formula	system	theory	remark	lower principal strain of the electrode to fit the film (positive if tensile) [%]	higher principal strain of the electrode to fit the film (positive if tensile) [%]
(0001)-oriented wurtzite Zn₀.₆₇Mg₀.₃₃O between shorted (110)-oriented tantalum electrodes	film 8 cation planes thick with zigzag-chain ordering of the minority cation, bcc Ta electrode strained to the film's in-plane lattice, monodomain	r²SCAN+rVV10	not checked against measurements	2.1	4.3
TaN/Al₀.₈₆B₀.₁₄N/TaN stack in short circuit ((0001)-oriented wurtzite film, Ta-terminated (111) electrodes)	t = 8 cation layers, cation-ordered alloy (minority species in zigzag chains), TaN (B1) strained to lattice-match the film, monodomain state	r²SCAN+rVV10	not checked against measurements	-2.4	-2.1